DFT results

LDA predicts that tetragonal (P42/nmc) Hf₀.₅Zr₀.₅O₂ doped with 25 at.% Ce (cation basis) (zero pressure, one Hf₁₂Zr₁₂Ce₈O₆₄ SQS) (remark: the same calculation in r2SCAN+rVV10 missed its lab check) has a ⟨ε^S⟩, static relative permittivity of 41.1, a minimum principal static dielectric constant (clamped, constant strain) of 25.7, a second-largest principal static permittivity at constant strain of 44.1 and a largest principal static εr at constant strain of 53.4.

LDA predicts that P21/c ZrO₂ with 6.25% of the cations replaced by Sc and 6.25% by Ta (zero pressure, one Zr₂₈Sc₂Ta₂O₆₄ SQS) has a ⟨ε^S⟩, static relative permittivity of 19.8, a minimum principal static dielectric constant (clamped, constant strain) of 16.0, a second-largest principal static permittivity at constant strain of 20.7 and a largest principal static εr at constant strain of 22.6.

r²SCAN+rVV10 gives ferroelectric ZrO₂ (space group Pca2_1) doped with yttrium at 12.5% of the cation sites in clusters of neighboring atoms and compensated by vacancies at 3.12% of the oxygen sites (σ = 0, Zr₂₈Y₄O₆₂ supercell) (remark: the polar phase is strongly distorted) a ⟨ε^S⟩, static relative permittivity of 27.9, an orientationally averaged ε∞ of 4.87, a clamped static relative permittivity along a (long axis) of 22.6, an ε22^S (static) of 27.5 and a static dielectric constant parallel to the polarization axis c at constant strain of 33.7.

HSE predicts that m-phase HfO₂ (P21/c), uncompensated V_O site fraction 4.69% (σ = 0, Hf₃₂O₆₁ supercell) (remark: not checked against measurements) has a ⟨ε^S⟩, static relative permittivity of 17.2, an orientationally averaged ε∞ of 4.77, a minimum principal static dielectric constant (clamped, constant strain) of 14.3, a second-largest principal static permittivity at constant strain of 17.6 and a largest principal static εr at constant strain of 19.6.

HSE gives monoclinic (P21/c) HfO2 with Sn on 12.5% of the cation sites (stress-free, one quasi-random Hf28Sn4O64 cell) a ⟨ε^S⟩, static relative permittivity of 17.4, a minimum principal static dielectric constant (clamped, constant strain) of 14.3, a second-largest principal static permittivity at constant strain of 17.8 and a largest principal static εr at constant strain of 20.2.

LDA gives tetragonal (P42/nmc) Hf₀.₅Zr₀.₅O₂ co-doped with 12.5 at.% In and 12.5 at.% Nb (cation basis) (zero pressure, one Hf₁₂Zr₁₂In₄Nb₄O₆₄ SQS) (remark: the same calculation in r2SCAN+rVV10 missed its lab check; the cell is held, and may deform if free; linear only in small fields; functionals disagree widely) a ⟨ε^S⟩, static relative permittivity of 76.7, a minimum principal static dielectric constant (clamped, constant strain) of 18.9, a second-largest principal static permittivity at constant strain of 64.4 and a largest principal static εr at constant strain of 146.8.

LDA predicts that an anatase TiO₂ supercell of 8 formula units with 1 Zn and 2 Ta substituting for Ti (lowest-energy configuration found, relaxed at zero stress, space group Cm, ideal anatase axes a ≤ b, single domain, clamped, 0 K) (remark: the same calculation in r2SCAN+rVV10 missed its lab check) has an orientationally averaged static dielectric constant of 44.0, a static relative permittivity along the a axis of 57.7, a static εr along b of 51.9 and a static permittivity parallel to the c axis of 22.2.

LDA gives the rutile polymorph of TiO₂ ((110) film at +0.5% biaxial strain, space group Imma, the ideal rutile cell's axes a ≤ b, single domain at 0 K and fixed strain) (remark: the same calculation in r2SCAN+rVV10 missed its lab check; its symmetry isn't settled; undoped rutile TiO2 comes out much too soft) an orientationally averaged static dielectric constant of 348, a total (electronic + ionic) out-of-plane dielectric constant of 171, a static relative permittivity along the a axis of 244, a static εr along b of 244 and a static permittivity parallel to the c axis of 560.

r²SCAN+rVV10 gives P21/c ZrO₂ with 6.25% of the cations replaced by Al and 6.25% by V (zero pressure, one Zr₂₈Al₂V₂O₆₄ SQS) a ⟨ε^S⟩, static relative permittivity of 21.6, a minimum principal static dielectric constant (clamped, constant strain) of 16.6, a second-largest principal static permittivity at constant strain of 23.4 and a largest principal static εr at constant strain of 24.8.

r²SCAN gives Ga-doped, O-deficient tetragonal ZrO₂ (P42/nmc) with Ga on 6.25% of cation sites and compensating vacancies on 1.56% of O sites (on a (111) polar-phase template at -2% epitaxial strain, in its own energetically favored orientation, one Zr₃₀Ga₂O₆₃ quasirandom configuration) (remark: the same calculation in r2SCAN+rVV10 missed its lab check; the tetragonal cell is distorted, and is tetragonal only on average) a ⟨ε^S⟩, static relative permittivity of 34.2, an out-of-plane static permittivity at fixed strain, fourfold axis about 55° from the film normal of 38.5, a minimum principal static dielectric constant (clamped, constant strain) of 18.8, a second-largest principal static permittivity at constant strain of 36.9 and a largest principal static εr at constant strain of 46.8.

GGA-PBEsol predicts that polar orthorhombic (Pca21) Hf0.5Zr0.5O2 with Y on 6.25% of the cation sites, Ga on 6.25% of the cation sites and compensating vacancies on 3.12% of the O sites (stress-free, one quasi-random Hf14Zr14Y2Ga2O62 cell) has a ⟨ε^S⟩, static relative permittivity of 24.7, a clamped static relative permittivity along a (long axis) of 20.8, an ε22^S (static) of 24.6 and a static dielectric constant parallel to the polarization axis c at constant strain of 28.8.

r²SCAN+rVV10 gives polar orthorhombic (Pca21) ZrO2 with uncompensated vacancies on 3.12% of the O sites ((001) film at 0% biaxial strain, Zr32O62 cell) (remark: not checked against measurements) a ⟨ε^S⟩, static relative permittivity of 25.0, a low-frequency dielectric constant along the growth direction at constant strain of 26.5, an orientationally averaged ε∞ of 5.51, a clamped static relative permittivity along a (long axis) of 21.8, an ε22^S (static) of 26.7 and a static dielectric constant parallel to the polarization axis c at constant strain of 26.5.

r²SCAN+rVV10 gives Si-doped polar orthorhombic ZrO₂ (Pca2₁) with Si on 6.25% of cation sites ((001)-oriented film at -3% biaxial strain, single Zr₃₀Si₂O₆₄ special quasirandom structure) (remark: not checked against measurements) a ⟨ε^S⟩, static relative permittivity of 23.4, a low-frequency dielectric constant along the growth direction at constant strain of 27.4, an orientationally averaged ε∞ of 4.99, a clamped static relative permittivity along a (long axis) of 20.0, an ε22^S (static) of 22.8 and a static dielectric constant parallel to the polarization axis c at constant strain of 27.4.

LDA predicts that tetragonal (P42/nmc) ZrO2 with Lu on 6.25% of the cation sites and Ta on 6.25% of the cation sites (stress-free, one quasi-random Zr28Lu2Ta2O64 cell) (remark: the same calculation in r2SCAN+rVV10 missed its lab check) has a ⟨ε^S⟩, static relative permittivity of 45.2, a minimum principal static dielectric constant (clamped, constant strain) of 23.7, a second-largest principal static permittivity at constant strain of 51.9 and a largest principal static εr at constant strain of 60.2.

GGA-PBEsol predicts that polar orthorhombic (Pca21) HfO2 with In on 12.5% of the cation sites and Nb on 12.5% of the cation sites (stress-free, one quasi-random Hf24In4Nb4O64 cell) has a ⟨ε^S⟩, static relative permittivity of 24.6, a clamped static relative permittivity along a (long axis) of 21.8, an ε22^S (static) of 26.9 and a static dielectric constant parallel to the polarization axis c at constant strain of 24.9.

GGA-PBEsol gives anatase TiO2 with 4 Hf for Ti in 8 formula units (one quasi-random cell, stress-free, space group P21, the ideal anatase cell's axes a ≤ b, single domain at 0 K and fixed strain) (remark: the same calculation in r2SCAN+rVV10 missed its lab check; the cell is polar, so this may be a frozen ferroelectric's response) an orientationally averaged static dielectric constant of 40.6, a static relative permittivity along the a axis of 49.8, a static εr along b of 49.8 and a static permittivity parallel to the c axis of 22.1.

r²SCAN+rVV10 with PBEsol's Born charges and ε∞ gives a superlattice of alternating (110) layers of rock-salt MgO and CaO (2 and 2 cation planes in turn, stress-free, space group Pmmn, pseudocubic axes a ≤ b, single domain at 0 K and fixed strain) (remark: not checked against measurements; r2SCAN+rVV10 misses the rise in permittivity seen in real (Be,Mg)O films) an orientationally averaged static dielectric constant of 24.1, a cross-plane static dielectric constant κ of 11.9, a static relative permittivity along the a axis of 12.3, a static εr along b of 12.3 and a static permittivity parallel to the c axis of 47.8.

GGA-PBEsol predicts that Pca2₁ HfO₂ with 6.25% La on cation sites, compensated by vacancies on 1.56% of O sites ((111)-oriented film at -1% biaxial strain, single Hf₃₀La₂O₆₃ special quasirandom structure) (remark: not checked against measurements) has a ⟨ε^S⟩, static relative permittivity of 22.7, a low-frequency dielectric constant along the growth direction at constant strain of 23.7, an orientationally averaged ε∞ of 5.12, a clamped static relative permittivity along a (long axis) of 20.5, an ε22^S (static) of 24.2 and a static dielectric constant parallel to the polarization axis c at constant strain of 23.3.

r²SCAN+rVV10 gives the P21/c monoclinic phase of HfO₂ with Mn dopants at 3.12% of cation sites and charge-neutralizing O vacancies at 1.56% of sites (zero pressure, one Hf₃₁MnO₆₃ SQS) a ⟨ε^S⟩, static relative permittivity of 17.1, a minimum principal static dielectric constant (clamped, constant strain) of 14.3, a second-largest principal static permittivity at constant strain of 17.9 and a largest principal static εr at constant strain of 19.1.

r²SCAN gives monoclinic (P21/c) ZrO2 with Pb on 3.12% of the cation sites and compensating vacancies on 1.56% of the O sites (stress-free, one quasi-random Zr31PbO63 cell) a ⟨ε^S⟩, static relative permittivity of 20.7, a minimum principal static dielectric constant (clamped, constant strain) of 17.2, a second-largest principal static permittivity at constant strain of 22.0 and a largest principal static εr at constant strain of 23.0.

LDA gives tetragonal (P42/nmc) HfO₂ doped with 6.25 at.% Ti (cation basis) (on a (001) polar-phase template at -3% epitaxial strain, in its own energetically favored orientation, one Hf₃₀Ti₂O₆₄ quasirandom configuration) (remark: the same calculation in r2SCAN+rVV10 missed its lab check; the tetragonal cell is distorted, and is tetragonal only on average) a ⟨ε^S⟩, static relative permittivity of 32.3, a static εr normal to the film (constant strain, C4 axis along the film normal) of 18.5, a minimum principal static dielectric constant (clamped, constant strain) of 18.5, a second-largest principal static permittivity at constant strain of 35.1 and a largest principal static εr at constant strain of 43.3.

r²SCAN+rVV10 predicts that the P21/c monoclinic phase of Hf₀.₅Zr₀.₅O₂ with Sb dopants at 6.25% of cation sites and charge-neutralizing O vacancies at 1.56% of sites (zero pressure, one Hf₁₅Zr₁₅Sb₂O₆₃ SQS) has a ⟨ε^S⟩, static relative permittivity of 19.7, a minimum principal static dielectric constant (clamped, constant strain) of 16.7, a second-largest principal static permittivity at constant strain of 20.6 and a largest principal static εr at constant strain of 21.9.

GGA-PBEsol predicts that (La, Sc) co-doped Ruddlesden-Popper Sr₃Ti₂O₇ (2 La on Sr sites and 2 Sc on Ti sites per 2 formula units) (lowest arrangement found, stress-free, space group P-1, the ideal Ruddlesden-Popper cell's axes a ≤ b, single domain at 0 K and fixed strain) (remark: the same calculation in r2SCAN+rVV10 missed its lab check) has an orientationally averaged static dielectric constant of 35.3, a static relative permittivity along the a axis of 40.7, a static εr along b of 35.0 and a static permittivity parallel to the c axis of 30.3.

GGA-PBEsol predicts that TiO₂:Hf (rutile, 1 Hf_Ti in 8 f.u.) (single-domain (001) film, -2% epitaxial strain, C2/m phase, parent rutile axes a ≤ b, T = 0 K, fixed strain) (remark: the same calculation in r2SCAN+rVV10 missed its lab check; undoped rutile TiO2 comes out much too soft) has an orientationally averaged static dielectric constant of 227, a total (electronic + ionic) out-of-plane dielectric constant of 400, a static relative permittivity along the a axis of 140, a static εr along b of 140 and a static permittivity parallel to the c axis of 400.